First-principles data

compound	case	theory	remark	total spin magnetization in charge state +1 [μB]	Hirshfeld spin population of the most spin-polarized atom, Si, charge state +1 [μB]
an O vacancy with added 2 H near the interface of SiO2 on the polar faces of 4H-SiC	5.0 Å into the amorphous SiO2 from interface 1, the Si face, (0001), of 4H-SiC against SiO2	hybrid DFT (HSE06)	one site in one model; the passivant doesn't stay bonded at the defect	1	0.54